TiN(111), with a full layer of O in the places of the next N, and H on one O in three versus amorphous SiO2 with 4.1 OH per nm², initial uptake of MoO2Br2 with no inhibitor, precursor at 10 Pa; transition-state theory on r²SCAN+rVV10 (no better than guessing on published processes) (remark: this method missed its lab check on sticking probabilities; first steps on ideal surfaces, not a film's selectivity; one patch of a glass that a learned potential made; the limits are for a further step that takes 1 s or no time; the slab has a lower form; this approach missed its lab check on selectivity; uptake on oxidised TiN may be too low); lower limit of log10 of the uptake rate on oxidised TiN over that on SiO2 (250 °C): -0.4; lower limit of log10 of the uptake rate on oxidised TiN over that on SiO2 (400 °C): -0.3; lower limit of log10 of the uptake rate on oxidised TiN over that on SiO2 (550 °C): -0.2; upper limit of log10 of the uptake rate on oxidised TiN over that on SiO2 (250 °C): 4.6; upper limit of log10 of the uptake rate on oxidised TiN over that on SiO2 (400 °C): 4.7; upper limit of log10 of the uptake rate on oxidised TiN over that on SiO2 (550 °C): 4.7